r²SCAN run on FeZn2Al [I4/mmm] finished: average volume of iron atoms by Bader partitioning = 15.4 Å^3, average volume of zinc atoms by Bader partitioning = 14.1 Å^3, average volume of aluminum atoms by Bader partitioning = 8.8 Å^3
r²SCAN run on Rh12Sr2Si7 [P-6] finished: average volume of strontium atoms by Bader partitioning = 15.8 Å^3, average volume of rhodium atoms by Bader partitioning = 17.3 Å^3, average volume of silicon atoms by Bader partitioning = 11.1 Å^3
r²SCAN run on PbNi2Ho2 [Cmmm] finished: average volume of holmium atoms by Bader partitioning = 16.8 Å^3, average volume of nickel atoms by Bader partitioning = 17.7 Å^3, average volume of lead atoms by Bader partitioning = 32.5 Å^3
r²SCAN run on FeNi [P-6m2] finished: average volume of iron atoms by Bader partitioning = 10.8 Å^3, average volume of nickel atoms by Bader partitioning = 11.4 Å^3
r²SCAN+rVV10 run on C13H9BrOS [P21] finished: average volume of carbon atoms by Bader partitioning = 10.9 Å^3, average volume of hydrogen atoms by Bader partitioning = 6.2 Å^3, average volume of oxygen atoms by Bader partitioning = 18.8 Å^3, average volume of sulfur atoms by Bader partitioning = 24.8 Å^3, average volume of bromine atoms by Bader partitioning = 34.0 Å^3
r²SCAN+U run on Cs2CrN5O15 [P3_221] finished: average volume of cesium atoms by Bader partitioning = 36.4 Å^3, average volume of chromium atoms by Bader partitioning = 8.1 Å^3, average volume of nitrogen atoms by Bader partitioning = 6.1 Å^3, average volume of oxygen atoms by Bader partitioning = 15.9 Å^3
r²SCAN run on LaY9Si8 [P21] finished: average volume of lanthanum atoms by Bader partitioning = 24.6 Å^3, average volume of yttrium atoms by Bader partitioning = 17.2 Å^3, average volume of silicon atoms by Bader partitioning = 31.1 Å^3
r²SCAN+rVV10 run on Cd2Rb2Te2S [C2/m] finished: average volume of rubidium atoms by Bader partitioning = 29.8 Å^3, average volume of cadmium atoms by Bader partitioning = 22.7 Å^3, average volume of tellurium atoms by Bader partitioning = 50.7 Å^3, average volume of sulfur atoms by Bader partitioning = 34.1 Å^3
r²SCAN run on GaZnCuF6 [P-31c] finished: average volume of copper atoms by Bader partitioning = 12.9 Å^3, average volume of zinc atoms by Bader partitioning = 8.8 Å^3, average volume of gallium atoms by Bader partitioning = 6.5 Å^3, average volume of fluorine atoms by Bader partitioning = 13.2 Å^3
r²SCAN+rVV10 run on AlAsS4 [I222] finished: average volume of aluminum atoms by Bader partitioning = 5.3 Å^3, average volume of arsenic atoms by Bader partitioning = 14.1 Å^3, average volume of sulfur atoms by Bader partitioning = 33.5 Å^3
r²SCAN run on NiIr [P-6m2] finished: average volume of nickel atoms by Bader partitioning = 10.3 Å^3, average volume of iridium atoms by Bader partitioning = 15.3 Å^3
r²SCAN+U run on CrIn2F5 [P-1] finished: average volume of indium atoms by Bader partitioning = 27.4 Å^3, average volume of chromium atoms by Bader partitioning = 7.5 Å^3, average volume of fluorine atoms by Bader partitioning = 14.0 Å^3
r²SCAN run on AgPd2Sr2 [Immm] finished: average volume of strontium atoms by Bader partitioning = 19.9 Å^3, average volume of palladium atoms by Bader partitioning = 27.5 Å^3, average volume of silver atoms by Bader partitioning = 27.1 Å^3
r²SCAN+rVV10 run on ScCeNa2Se4 [P2/m] finished: average volume of sodium atoms by Bader partitioning = 9.6 Å^3, average volume of cerium atoms by Bader partitioning = 20.5 Å^3, average volume of scandium atoms by Bader partitioning = 11.2 Å^3, average volume of selenium atoms by Bader partitioning = 37.4 Å^3
r²SCAN+rVV10 run on ZnSrBaS3 [Pnma] finished: average volume of barium atoms by Bader partitioning = 25.6 Å^3, average volume of strontium atoms by Bader partitioning = 19.2 Å^3, average volume of zinc atoms by Bader partitioning = 13.1 Å^3, average volume of sulfur atoms by Bader partitioning = 30.8 Å^3
r²SCAN run on BiTiZr [Cmcm] finished: average volume of zirconium atoms by Bader partitioning = 19.2 Å^3, average volume of titanium atoms by Bader partitioning = 15.4 Å^3, average volume of bismuth atoms by Bader partitioning = 29.9 Å^3
r²SCAN+rVV10 run on TaTe2Br6 [P-1] finished: average volume of tantalum atoms by Bader partitioning = 12.2 Å^3, average volume of tellurium atoms by Bader partitioning = 35.3 Å^3, average volume of bromine atoms by Bader partitioning = 35.0 Å^3
r²SCAN run on MoWTa [Fmm2] finished: average volume of tantalum atoms by Bader partitioning = 15.6 Å^3, average volume of tungsten atoms by Bader partitioning = 17.4 Å^3, average volume of molybdenum atoms by Bader partitioning = 16.2 Å^3
r²SCAN+rVV10 run on TeSe2 [P1] finished: average volume of tellurium atoms by Bader partitioning = 32.1 Å^3, average volume of selenium atoms by Bader partitioning = 27.6 Å^3
r²SCAN run on Zn3AuNi2Zr3 [P-62m] finished: average volume of zirconium atoms by Bader partitioning = 14.4 Å^3, average volume of nickel atoms by Bader partitioning = 18.0 Å^3, average volume of gold atoms by Bader partitioning = 22.2 Å^3, average volume of zinc atoms by Bader partitioning = 15.2 Å^3
r²SCAN run on Zn3Co4V [I4/mmm] finished: average volume of vanadium atoms by Bader partitioning = 9.7 Å^3, average volume of cobalt atoms by Bader partitioning = 12.4 Å^3, average volume of zinc atoms by Bader partitioning = 11.5 Å^3
r²SCAN run on Cu4Pt7 [P1] finished: average volume of platinum atoms by Bader partitioning = 16.2 Å^3, average volume of copper atoms by Bader partitioning = 10.4 Å^3
r²SCAN run on Ir4Rh5 [I4/mmm] finished: average volume of rhodium atoms by Bader partitioning = 13.3 Å^3, average volume of iridium atoms by Bader partitioning = 14.7 Å^3
r²SCAN run on Cu2Pt8Sb [C2/m] finished: average volume of platinum atoms by Bader partitioning = 16.4 Å^3, average volume of copper atoms by Bader partitioning = 10.3 Å^3, average volume of antimony atoms by Bader partitioning = 14.5 Å^3